First-principles data

Formula  System  Functional  Remark  Core-level N 1s binding-energy shift (relative to N bonded to H and 2 C in gaseous HNEt2) [eV]
α-cristobalite SiO2(101) with 4.9 single silanols per nm²  N atom (in C4H12N, which has no bond to the surface; bonded to 2 H and 2 C; donating 2 H bonds to O) of reacted HNEt2 (turned into C4H12N (with H from the slab, with no bond to the surface)), coverage 0.61 per nm²  PBEsol ΔSCF on r²SCAN+rVV10 geometries  not checked against measurements; other products may be lower  2.19